Calculations on Si2H6 adsorbed on dehydrated amorphous SiO2 with 1.4 free OH groups per nm² and strained, exposed Si atoms (slab cell with a surface area of 1.45 nm²) with r²SCAN+rVV10 (remark: a lower, reacted state exists; one patch of a glass that a learned potential made; the slab has a lower form) yield an adsorption-induced dipole moment per cell, positive if its positive end points away from the surface of 0.07 e Å, a ZPE correction to E_ads of 0.04 eV and a harmonic entropy change of adsorption, ΔS_ads(250 °C, 1 bar) of -141 J/(mol K). With r²SCAN+rVV10, we obtain for dichlorobis(cyclopentadienyl)hafnium adsorbed on a-HfO2 (6.7 OH/nm²) (slab cell with a surface area of 1.19 nm²) (remark: one patch of a glass that a learned potential made) an adsorption-induced dipole moment per cell, positive if its positive end points away from the surface of 0.29 e Å, a ZPE correction to E_ads of 0.02 eV and a harmonic entropy change of adsorption, ΔS_ads(250 °C, 1 bar) of -187 J/(mol K). Calculations on FC6H4NH2 adsorbed on a-Si3N4 slab terminated by NH2 (4.3 nm⁻²) and NH (4.3 nm⁻²) (slab cell with a surface area of 1.16 nm²) with r²SCAN+rVV10 (remark: one patch of a glass that a learned potential made; the reference surface relaxed to a lower form; the slab has a lower form) yield an adsorption-induced dipole moment per cell, positive if its positive end points away from the surface of -0.38 e Å, a ZPE correction to E_ads of 0.04 eV and a harmonic entropy change of adsorption, ΔS_ads(250 °C, 1 bar) of -181 J/(mol K). Calculations on H2 adsorbed on a full inhibitor layer of ethanethiol (bound by EtSH → C2H5S* + ½ H2; 6.1 per nm²) on clean Cu(111) surface (slab cell with a surface area of 1.48 nm²) with r²SCAN+rVV10 yield an adsorption-induced dipole moment per cell, positive if its positive end points away from the surface of 0.00 e Å, a work function change upon adsorption of 0.01 eV, a ZPE correction to E_ads of 0.02 eV and a harmonic entropy change of adsorption, ΔS_ads(250 °C, 1 bar) of -38 J/(mol K). Calculations on benzotriazole adsorbed on a-Al2O3 (7.2 OH/nm²) (slab cell with a surface area of 1.11 nm²) with r²SCAN+rVV10 (remark: includes a surface proton's move; one patch of a glass that a learned potential made; the slab has a lower form) yield an adsorption-induced dipole moment per cell, positive if its positive end points away from the surface of 0.52 e Å, a ZPE correction to E_ads of 0.07 eV and a harmonic entropy change of adsorption, ΔS_ads(250 °C, 1 bar) of -197 J/(mol K).